{"compound": "a parallel bilayer of BN midway between Ab Bc and Ab Ca stacking", "system": "under a vertical pressure of 8 GPa, sites lettered from the bottom, anions in capitals", "method": "optB86b-vdW", "remark": "not checked against measurements; sensitive to the choice of valence shells", "energy (enthalpy) relative to Ab Bc stacking [meV per unit cell]": 13.64, "interlayer distance between facing atomic planes [Å]": 2.920}